DFT results

r²SCAN predicts that H interstitial in amorphous In-Ga-Zn-O (In:Ga:Zn = 2:3:1) (mean over O sites whose first shell is 2 In + 1 Ga) (remark: a learned potential made the glass; not checked against measurements) has a relative site energy versus the average O site (q = +1) of -0.11 eV. r²SCAN gives an In atom (bonded to 5 O; 3.96 Å from the defect) at an O vacancy holding one H (charge +1; as H on metal; the missing O was bonded to 1 In, 1 Ga and 1 Zn; nearest metals Ga at 1.8 Å, In at 2.3 Å, Zn at 2.6 Å, Ga at 3.3 Å and Zn at 3.5 Å) in amorphous InGaZnO_x (In/Ga/Zn molar ratio 2/1/1) (remark: not checked against measurements; a learned potential made the glass; without the cell's charged background, about 0.2 eV higher per unit of positive charge; with the core hole its sign may differ) an initial-state In 1s core-level binding energy shift relative to the In average in the defect-free film of 0.07 eV and a defect-induced initial-state shift in the In 1s binding energy of the same atom of 0.07 eV. r²SCAN+rVV10 predicts that the reaction O-Hf(OMe)3* + H2O + H2O → O-Hf(OH)(OMe)2* + MeOH + H2O (co-reactant's ligand exchange; following O-H* + Hf(OMe)4 → O-Hf(OMe)3* + MeOH; the grafted Hf is bonded to one O and one OH of the surface) on α-cristobalite SiO2(101) with 4.9 Q3 silanols (single Si-OH) per nm² (1.63 nm² surface cell) has a lower limit of the transition-state imaginary frequency of 714 cm⁻¹. r²SCAN gives an O atom (bonded to 2 In and 1 Ga; 3.51 Å from the defect) at interstitial H (charge -1; as a hydroxyl; nearest metals In at 2.4 Å, Zn at 2.5 Å, In at 2.5 Å, In at 2.8 Å and In at 2.9 Å) in amorphous InGaZnO_x (In/Ga/Zn molar ratio 4/1/1) (remark: not checked against measurements; a learned potential made the glass; metals trap two of the electrons, and in HSE06 such forms are almost never as stable as charge +1; includes a lasting rearrangement of the glass; without the cell's charged background, about 0.2 eV higher per unit of positive charge; with the core hole its sign may differ) an initial-state O 1s core-level binding energy shift relative to the O average in the defect-free film of -0.30 eV and a defect-induced initial-state shift in the O 1s binding energy of the same atom of -0.62 eV. r²SCAN gives an O atom (bonded to 1 In, 1 Ga and 1 Zn; 2.40 Å from the defect) at an O vacancy (charge 0; the missing O was bonded to 1 In, 1 Ga and 1 Zn; nearest metals Zn at 1.7 Å, In at 1.7 Å, Ga at 2.8 Å, In at 3.1 Å and Ga at 3.3 Å) in amorphous InGaZnO4 of low density (5.24 g/cm³) (remark: such values missed their lab check; a learned potential made the glass) a ¹⁷O quadrupole coupling C_Q (eQV_zz/h) of 4.66 MHz and a quadrupolar asymmetry parameter η_Q of 0.08. r²SCAN predicts that a-In-Zn-O (In:Zn = 1:1) containing an F_i defect (fluoride site at q = -1, bond lengths F–Zn 2.10 and 2.11 Å, F–In 2.29 Å, E_F at the CBM, relative to ½F2) (remark: a learned potential made the glass; not checked against measurements; one site in one model) has a defect formation energy, q = -1 of -2.54 eV. r²SCAN gives a C atom occupying a Si lattice site next to a Ge atom occupying a Si lattice site in β-Si3N4 (charge -2, atom: Ge with 4 N at 1.82 to 1.88 Å, part of the defect) a QTAIM atomic charge of Ge in the ground state of 2.11 e. r²SCAN-D4//ωB97X-D3(BJ) gives an intermediate of the gas-phase ligand exchange TiCpCl3 + BH3 → TiHCpCl2 + BH2Cl (in the singlet state, with the new bonds and those yet to be cleaved) (remark: not checked against measurements) an enthalpy at 298 K with respect to the infinitely separated reactants of -59.3 kJ mol⁻¹. TASK on r²SCAN+rVV10 geometries gives a hexagonal wurtzite Al0.67Sc0.33N(0001) slab between the Ti-terminated (111) surfaces of two TiN electrodes shorted together (12-cation-layer film, minority cations ordered in zigzag chains, NaCl-type TiN electrodes strained to the film's lattice, monodomain, sharp interfaces) (remark: the same calculation in r2SCAN+rVV10 missed its lab check; the electrode is strained by up to 5.6%; includes any change in the interface's bonding) a switching-induced shift of the electron injection barrier (P away from minus toward the electrode) of -1.17 eV. optB86b-vdW on r²SCAN geometries gives Mo vacancy migration in Mo [Im-3m] (diffusion of a constituent element) (remark: not checked against measurements) a barrier to long-range 3D migration of 1.18 eV. ωB97X-D3(BJ) gives gaseous HNsBu2⁺ (doublet, cation of: di-sec-butylamine) a minimum C-H bond length of 1.099 Å, a r_max(C–H) of 1.105 Å, a shortest C–C bond of 1.527 Å, a greatest internuclear distance between two C atoms bonded to each other of 1.546 Å, a C-N bond distance of 1.445 Å and a N-H bond distance of 1.022 Å. optB88-vdW//rev-vdW-DF2 predicts that adsorbed BOC(CH3)(CHC(CH3)(O)) on Co(0001) (remark: the same calculation in rev-vdW-DF2 missed its lab check; some starts fell apart, so it may be short-lived) has a formation energy (gas-phase reference states: BH3, H2O, CH4, H2) of 2.82 eV. RPBE//rev-vdW-DF2 gives cleavage of Ti(CH2)Cl3* into TiCl3* and CH2* on γ-TiAl(110) terminated by Al (remark: the saddle has no imaginary mode on a rigid slab) a forward barrier E_a,fwd, referenced to the adsorbed reactant of 0.16 eV. RPBE ΔSCF on r²SCAN+rVV10 geometries gives a surface Ni atom (bonded to 4 Si, and to 2 C of the adsorbate; 0.2 Å above the adsorbate-free surface's top heavy atom) beside intact adsorbed pyridine on pristine NiSi(010) in the Pnma setting with b as the smallest lattice parameter (coverage = 0.89/nm2) (remark: its lab check passed, but had no case like this; the thin slab distorts; the surface is metastable, as it has a lower form) a XPS chemical shift of Ni 2p3/2 from the substrate component of -0.50 eV. ωB97X-D3(BJ) gives gaseous BeMe2 (name: dimethylberyllium) an energy of zero-point vibrations of 1.960 eV. PBEsol ΔSCF on r²SCAN geometries predicts that a Sn atom occupying a Hf lattice site next to an O self-interstitial in monoclinic HfO2 (charge 0, on the O site with 3 Hf at 2.04 to 2.14 Å, atom: Hf with 8 O at 2.07 to 2.28 Å, 2.2 Å from the defect) (remark: such values missed their lab check, which had only other elements; the frozen core may make Hf's shifts 10 to 20% too large) has a Hf 4f core-electron binding energy shift (ΔCEBE) relative to the pristine lattice of 0.18 eV. transition-state theory on r²SCAN+rVV10 with RPBE's prefactor gives a single Pt adatom on Ni(110) (remark: this method missed its lab check on barriers) a surface-diffusion hop rate per path, second-lowest-barrier direction, 25 °C of 6.5e-19 s⁻¹, a surface-diffusion hop rate per path, second-lowest-barrier direction, 100 °C of 8.6e-13 s⁻¹, a surface-diffusion hop rate per path, second-lowest-barrier direction, 250 °C of 8.2e-06 s⁻¹ and a surface-diffusion hop rate per path, second-lowest-barrier direction, 400 °C of 0.060 s⁻¹. rev-vdW-DF2 on r²SCAN+rVV10 geometries gives one CH4 molecule in a-SiN:H ([H] = 20 at.%, cell composition Si44N62H26) (remark: not checked against measurements; the glass is a bond-switching model) a median over 5 cells of the minimum solution energy (relative to the free gas, negative if bound) of 0.39 eV. transition-state theory on r²SCAN+rVV10 gives the reaction C4H12NSi* + H2 → C4H13NSi + H* at a full inhibitor layer of bis(dimethylamino)dimethylsilane (bound by SiMe2(NMe2)2 + H* → SiC4H12N* + C2H7N; 2.3 per nm²) on m-ZrO2(-111) hydroxylated with 4.5 bridging OH nm⁻² (in-plane cell area 1.33 nm², pressure of the gas 10 Pa) (remark: this method missed its lab check on layers' densities and losses; a higher saddle may lie on the way) a log10 of the net rate per site in s⁻¹ at 150 °C, ignoring competing reactions of -19.2, a log10 of the net rate per site in s⁻¹ at 250 °C, ignoring competing reactions of -15.1, a log10 of the net rate per site in s⁻¹ at 350 °C, ignoring competing reactions of -12.3 and a log10 of the net rate per site in s⁻¹ at 450 °C, ignoring competing reactions of -10.3. r²SCAN+rVV10 predicts that the etch step *AlF2 + HF(g) → *AlF2-F + H (on 1 N) (HF splitting its H-F bond) on AlN(0001), with three F for every four top Al atoms (1.00 nm² surface cell) (remark: the polar slab has an unscreened field; charges from the smooth valence density) has a Bader effective charge of the reacting N atom at the reaction's saddle point of -2.30 e, a Bader effective charge of the reacting Al atom at the reaction's saddle point of 2.46 e, a Bader effective charge of the reacting F atom at the reaction's saddle point of -0.79 e and a Bader effective charge of the reacting H atom at the reaction's saddle point of 0.65 e. ωB97X-D3(BJ) predicts that the gas-phase abstraction Cu(iPr-amd) + Cl → Cu(CH3CH(CH3)NC(CH3)NC(CH3)CH3) + HCl (iPr-amd: N,N'-diisopropylacetamidinate) has a molar activation entropy from infinitely separated reactants along the doublet reaction path at 1 bar and 298 K of -120.8 J/(mol K) and a change in zero-point energy on going from the free reactants to the doublet transition state of -14.2 kJ mol⁻¹. r²SCAN gives an In atom (bonded to 5 O; 3.73 Å from the defect) at interstitial H (charge -1; as H on metal; nearest metals Zn at 1.7 Å, Zn at 1.7 Å, Ga at 2.8 Å, Zn at 3.0 Å and In at 3.1 Å) in amorphous In-Ga-Zn oxide (In:Ga:Zn = 5:1:6) (remark: not checked against measurements; a learned potential made the glass; usually not the lowest form at this charge; without the cell's charged background, about 0.2 eV higher per unit of positive charge; with the core hole its sign may differ) an initial-state In 1s core-level binding energy shift relative to the In average in the defect-free film of 0.16 eV and a defect-induced initial-state shift in the In 1s binding energy of the same atom of 0.12 eV. scalar-relativistic r²SCAN predicts that a free pair of neutral ruthenium and rhodium atoms (zero of energy at infinitely separated atoms, lowest electronic state obtained) (remark: not checked against measurements) has a pair interaction energy at an interatomic distance of 1.3 Å of 38.86 eV, a pair interaction energy at an interatomic distance of 1.4 Å of 22.00 eV, a pair interaction energy at an interatomic distance of 1.5 Å of 11.92 eV, a pair interaction energy at an interatomic distance of 1.6 Å of 5.790 eV, a pair interaction energy at an interatomic distance of 1.8 Å of -0.284 eV and a pair interaction energy at an interatomic distance of 2 Å of -2.412 eV. RPBE//rev-vdW-DF2 gives *CH3N(CH3)CHO + *O → *CH3N(CH3)CO + *OH on Cu(111) an E_a relative to separately adsorbed reactants of 0.88 eV.